r²SCAN gives Sr₄CaCdPNBi₂ in P4mm, tetragonal (remark: doubtful: the cell and its end members may not have kept one structure) an energy relative to the composition-weighted average of Sr₄CaCdN₂Bi₂ and Sr₄CaCdP₂Bi₂ in their P4/mmm forms of 19.82 meV per atom.